First-principles data

r2SCAN with half a core hole run on amorphous In-Zn-O with In:Zn = 2:1, O atom (of those within 4 Å) whose 1s level changes most at an O vacancy (charge +2) (remark: such values missed their lab check; a learned potential made the glass; some sites aren't minima in HSE06; some sites include a lasting rearrangement of the glass) finished: O K-edge onset for O bonded to 3 In (σ = 0.25 Mb, 1 eV broadening, calibrated to expt. ZnO peak, avg. of 4 sites) = 530.95 eV, ⟨E_onset⟩ of O K-edge XAS over the 9 sites bound to 3 In and 1 Zn (σ = 0.25 Mb, 1 eV smearing, energy scale set by the measured ZnO peak) = 531.11 eV, O K-edge onset for O bonded to 4 In (σ = 0.25 Mb, 1 eV broadening, calibrated to expt. ZnO peak, avg. of 12 sites) = 531.01 eV, centre of gravity of the oxygen K-edge absorption spectrum over 528–548 eV, with 1 eV broadening and calibration to the measured peak of ZnO, averaged across 35 sites = 538.27 eV, O K-edge absorption centroid (528–548 eV, 1 eV broadening, calibrated to the measured ZnO peak, minimum over 35 sites) = 537.75 eV, centroid energy Ec of the O K-edge X-ray absorption spectrum (integration window 528–548 eV, 1 eV broadening, measured ZnO peak as energy calibrant, largest value for 35 sites) = 538.68 eV
r2SCAN with a full core hole run on amorphous 2:1:3 indium-gallium-zinc oxide, O atom (neighbours Zn at 1.91 Å (which has 4 O), Zn at 1.92 Å (4 O), Zn at 1.98 Å (4 O), Zn at 2.07 Å (4 O)), sample 4, generated by quenching, no defect introduced, smeared by 1 eV, energy axis anchored to the peak position measured for ZnO (remark: such values missed their lab check; a learned potential made the glass) finished: O K-edge onset energy (σ = 0.25 Mb) = 532.09 eV, center of gravity of the O K-edge absorption from 528 to 548 eV = 538.74 eV, O K-edge XAS peak position (1st of 3 peaks) = 535.1 eV, O K-edge XAS peak position (peak 2 of 3) = 537.0 eV, energy of the 3rd of 3 peaks in the O K-edge XAS spectrum = 541.0 eV
LAK with a full core hole on r2SCAN geometries run on amorphous 2:3:1 indium-gallium-zinc oxide, O atom (of those within 4 Å) whose 1s level changes most at an O vacancy (charge 0) (remark: such values missed their lab check; a learned potential made the glass; some sites may ionize in a larger cell; some sites include a lasting rearrangement of the glass) finished: mean O K-edge absorption onset over 32 sites (cross-section threshold 0.25 Mb, 1 eV broadening, calibrated to the measured ZnO peak) = 531.78 eV, 32-site minimum of the O K-shell photoabsorption threshold Eth (0.25 Mb crossing, 1 eV smearing, calibrated to the experimental ZnO peak position) = 530.56 eV, maximum O K-edge absorption onset over 32 sites (cross-section threshold 0.25 Mb, 1 eV broadening, calibrated to the measured ZnO peak) = 533.30 eV, site-to-site variation in the oxygen K-edge onset (1σ, 32 sites) = 0.63 eV, ⟨E_onset⟩ of O K-edge XAS over the 6 sites bound to 2 In and 1 Ga (σ = 0.25 Mb, 1 eV smearing, energy scale set by the measured ZnO peak) = 531.49 eV, photon energy at which the O K-edge absorption cross-section rises to 0.25 Mb (mean of the 3 sites where the absorber is bonded to 2 In, 1 Ga and 1 Zn, 1 eV broadening, calibrated on the experimental ZnO peak) = 532.18 eV
r2SCAN with a full core hole run on amorphous In-Zn-O with In:Zn = 1:5, O atom (neighbours Zn at 1.94 Å (which has 4 O), Zn at 2.02 Å (4 O), Zn at 2.10 Å (4 O), In at 2.11 Å (5 O)), sample 3, generated by quenching, no defect introduced, smeared by 1 eV, energy axis anchored to the peak position measured for ZnO (remark: such values missed their lab check; a learned potential made the glass) finished: O K-edge onset energy (σ = 0.25 Mb) = 531.50 eV, center of gravity of the O K-edge absorption from 528 to 548 eV = 538.33 eV, O K-edge XAS peak position (1st of 4 peaks) = 532.8 eV, O K-edge XAS peak position (peak 2 of 4) = 534.9 eV, energy of the 3rd of 4 peaks in the O K-edge XAS spectrum = 537.2 eV, photon energy of the 4th of 4 absorption maxima at the oxygen K edge = 538.9 eV
r2SCAN with half a core hole run on amorphous Ga-Zn-O with Ga:Zn = 5:1, O atom (neighbours Ga at 1.77 Å (which has 4 O), Ga at 1.78 Å (4 O); 2.84 Å from the defect) at an O vacancy (charge +2; the missing O was bonded to 3 Ga; nearest metals Ga at 2.2 Å, Ga at 2.4 Å, Ga at 2.5 Å, Ga at 2.5 Å and Ga at 2.8 Å), 1 eV line broadening, absolute energy scale set by the measured peak of ZnO (remark: such values missed their lab check; a learned potential made the glass; includes a lasting rearrangement of the glass) finished: O K-edge onset energy (σ = 0.25 Mb) = 531.76 eV, center of gravity of the O K-edge absorption from 528 to 548 eV = 538.80 eV, O K-edge XAS peak position (1st of 4 peaks) = 535.7 eV, O K-edge XAS peak position (peak 2 of 4) = 540.4 eV, energy of the 3rd of 4 peaks in the O K-edge XAS spectrum = 542.5 eV, photon energy of the 4th of 4 absorption maxima at the oxygen K edge = 545.3 eV
r2SCAN with half a core hole run on amorphous Ga-Zn-O with Ga:Zn = 1:5, O atom (neighbours Ga at 1.80 Å (which has 4 O), Zn at 1.89 Å (4 O), Zn at 1.90 Å (4 O)), sample 3, generated by quenching, no defect introduced, smeared by 1 eV, energy axis anchored to the peak position measured for ZnO (remark: such values missed their lab check; a learned potential made the glass) finished: O K-edge onset energy (σ = 0.25 Mb) = 532.50 eV, center of gravity of the O K-edge absorption from 528 to 548 eV = 539.20 eV, O K-edge XAS peak position (1st of 2 peaks) = 537.1 eV, O K-edge XAS peak position (peak 2 of 2) = 544.9 eV
LAK with a full core hole on r2SCAN geometries run on amorphous Ga-Zn-O with Ga:Zn = 2:1, O atom (neighbours Ga at 1.84 Å (which has 4 O), Ga at 1.90 Å (4 O), Ga at 1.90 Å (5 O)), sample 7, generated by quenching, no defect introduced, smeared by 1 eV, energy axis anchored to the peak position measured for ZnO (remark: such values missed their lab check; a learned potential made the glass) finished: O K-edge onset energy (σ = 0.25 Mb) = 532.76 eV, center of gravity of the O K-edge absorption from 528 to 548 eV = 539.11 eV, O K-edge XAS peak position (1st of 4 peaks) = 534.3 eV, O K-edge XAS peak position (peak 2 of 4) = 535.5 eV, energy of the 3rd of 4 peaks in the O K-edge XAS spectrum = 541.2 eV, photon energy of the 4th of 4 absorption maxima at the oxygen K edge = 544.3 eV
r2SCAN with a full core hole run on underdense amorphous InGaZnO4 of density 4.75 g/cm³, O atom (neighbours Ga at 1.84 Å (which has 4 O), Ga at 1.96 Å (4 O), In at 2.08 Å (4 O)), sample 6, generated by quenching, no defect introduced, smeared by 1 eV, energy axis anchored to the peak position measured for ZnO (remark: such values missed their lab check; a learned potential made the glass) finished: O K-edge onset energy (σ = 0.25 Mb) = 532.11 eV, center of gravity of the O K-edge absorption from 528 to 548 eV = 538.55 eV, O K-edge XAS peak position (1st of 3 peaks) = 533.5 eV, O K-edge XAS peak position (peak 2 of 3) = 536.8 eV, energy of the 3rd of 3 peaks in the O K-edge XAS spectrum = 539.4 eV
r2SCAN with a full core hole run on amorphous In-Ga-O with In:Ga = 1:5, O atom (neighbours Ga at 1.83 Å (which has 5 O), Ga at 1.89 Å (4 O), Ga at 1.99 Å (6 O)), sample 2, generated by quenching, no defect introduced, smeared by 1 eV, energy axis anchored to the peak position measured for ZnO (remark: such values missed their lab check; a learned potential made the glass) finished: O K-edge onset energy (σ = 0.25 Mb) = 532.72 eV, center of gravity of the O K-edge absorption from 528 to 548 eV = 539.11 eV, O K-edge XAS peak position (1st of 3 peaks) = 534.5 eV, O K-edge XAS peak position (peak 2 of 3) = 539.4 eV, energy of the 3rd of 3 peaks in the O K-edge XAS spectrum = 544.3 eV
r2SCAN with a full core hole run on amorphous In-Zn-O with In:Zn = 1:2, O atom (neighbours Zn at 1.98 Å (which has 4 O), Zn at 2.05 Å (4 O), Zn at 2.09 Å (5 O), In at 2.33 Å (5 O)), sample 5, generated by quenching, no defect introduced, smeared by 1 eV, energy axis anchored to the peak position measured for ZnO (remark: such values missed their lab check; a learned potential made the glass) finished: O K-edge onset energy (σ = 0.25 Mb) = 531.43 eV, center of gravity of the O K-edge absorption from 528 to 548 eV = 538.19 eV, O K-edge XAS peak position (1st of 2 peaks) = 533.0 eV, O K-edge XAS peak position (peak 2 of 2) = 538.0 eV
r2SCAN with half a core hole run on amorphous Ga-Zn oxide (Ga:Zn = 1:1), O atom (neighbours Ga at 1.91 Å (which has 5 O), Zn at 1.96 Å (4 O), Zn at 1.97 Å (4 O), Zn at 2.29 Å (4 O)), defect-free, quenched sample 3, 1 eV broadening, energy scale calibrated to ZnO's measured peak (remark: such values missed their lab check; a learned potential made the glass) finished: O K-edge onset energy (σ = 0.25 Mb) = 532.23 eV, center of gravity of the O K-edge absorption from 528 to 548 eV = 538.71 eV, O K-edge XAS peak position (only peak) = 535.7 eV
r2SCAN with half a core hole run on amorphous 2:1:2 indium-gallium-zinc oxide, O atom (neighbours Ga at 1.91 Å (which has 3 O), Ga at 1.98 Å (5 O), Zn at 2.03 Å (4 O), In at 2.29 Å (6 O); 2.97 Å from the defect) at an O vacancy (charge 0; the missing O was bonded to 1 In, 1 Ga and 1 Zn; nearest metals Ga at 1.6 Å, In at 1.6 Å, Zn at 2.0 Å, In at 3.3 Å and Zn at 3.4 Å), 1 eV line broadening, absolute energy scale set by the measured peak of ZnO (remark: such values missed their lab check; a learned potential made the glass) finished: O K-edge onset energy (σ = 0.25 Mb) = 531.93 eV, center of gravity of the O K-edge absorption from 528 to 548 eV = 539.17 eV, O K-edge XAS peak position (1st of 2 peaks) = 533.8 eV, O K-edge XAS peak position (peak 2 of 2) = 540.5 eV
r2SCAN with half a core hole run on amorphous In-Ga-Zn oxide (In:Ga:Zn = 4:2:3), O atom (neighbours Ga at 1.87 Å (which has 4 O), Zn at 2.07 Å (5 O), In at 2.12 Å (6 O), In at 2.30 Å (6 O)), defect-free, quenched sample 6, 1 eV broadening, energy scale calibrated to ZnO's measured peak (remark: such values missed their lab check; a learned potential made the glass) finished: O K-edge onset energy (σ = 0.25 Mb) = 532.23 eV, center of gravity of the O K-edge absorption from 528 to 548 eV = 538.80 eV, O K-edge XAS peak position (1st of 3 peaks) = 534.4 eV, O K-edge XAS peak position (peak 2 of 3) = 537.9 eV, energy of the 3rd of 3 peaks in the O K-edge XAS spectrum = 544.8 eV
r2SCAN with a full core hole run on amorphous In-Zn-O with In:Zn = 5:1, O atom (neighbours Zn at 2.03 Å (which has 4 O), In at 2.15 Å (5 O), In at 2.28 Å (5 O), In at 2.32 Å (5 O); 2.6 Å from the defect) at an O vacancy (charge +2; the missing O was bonded to 4 In and 1 Zn; nearest metals Zn at 2.2 Å, In at 2.5 Å, In at 2.6 Å, In at 2.7 Å and In at 2.8 Å), 1 eV line broadening, absolute energy scale set by the measured peak of ZnO (remark: such values missed their lab check; a learned potential made the glass) finished: O K-edge onset energy (σ = 0.25 Mb) = 531.39 eV, center of gravity of the O K-edge absorption from 528 to 548 eV = 538.04 eV, O K-edge XAS peak position (1st of 3 peaks) = 533.5 eV, O K-edge XAS peak position (peak 2 of 3) = 536.7 eV, energy of the 3rd of 3 peaks in the O K-edge XAS spectrum = 539.6 eV
r2SCAN with a full core hole run on amorphous In-Ga-O with In:Ga = 1:2, O atom (neighbours Ga at 1.80 Å (which has 4 O), Ga at 1.85 Å (4 O), In at 2.39 Å (6 O)), sample 6, generated by quenching, no defect introduced, smeared by 1 eV, energy axis anchored to the peak position measured for ZnO (remark: such values missed their lab check; a learned potential made the glass) finished: O K-edge onset energy (σ = 0.25 Mb) = 532.28 eV, center of gravity of the O K-edge absorption from 528 to 548 eV = 538.36 eV, O K-edge XAS peak position (1st of 3 peaks) = 534.5 eV, O K-edge XAS peak position (peak 2 of 3) = 541.7 eV, energy of the 3rd of 3 peaks in the O K-edge XAS spectrum = 545.3 eV
r2SCAN with a full core hole run on amorphous 1:4:1 indium-gallium-zinc oxide, O atom (neighbours Ga at 1.88 Å (which has 4 O), Ga at 1.93 Å (4 O), In at 2.31 Å (6 O); 2.22 Å from the defect) at an O vacancy (charge +2; the missing O was bonded to 1 Ga and 2 Zn; nearest metals Ga at 2.2 Å, Zn at 2.4 Å, Zn at 2.6 Å, Ga at 3.2 Å and Ga at 3.5 Å), 1 eV line broadening, absolute energy scale set by the measured peak of ZnO (remark: such values missed their lab check; a learned potential made the glass; includes a lasting rearrangement of the glass) finished: O K-edge onset energy (σ = 0.25 Mb) = 531.68 eV, center of gravity of the O K-edge absorption from 528 to 548 eV = 538.75 eV, O K-edge XAS peak position (1st of 3 peaks) = 532.9 eV, O K-edge XAS peak position (peak 2 of 3) = 536.5 eV, energy of the 3rd of 3 peaks in the O K-edge XAS spectrum = 541.2 eV